Computed values

amorphous SiO₂ with 4.1 OH/nm², Hf(NO3)4 adsorbed on a full inhibitor layer of bis(dimethylamino)dimethylsilane (bound by SiMe2(NMe2)2 + H* → SiC4H12N* + C2H7N; 2.1 per nm²), 1.45 nm² surface unit cell, gas-phase pressure of 10 Pa
functional: transition-state theory on r2SCAN+rVV10
remark: not checked against measurements; one patch of a glass that a learned potential made; the slab has a lower form; with estimated vibrations
log10 of the equilibrium fractional coverage by the intact molecule, ignoring reactions (250 °C): -9.4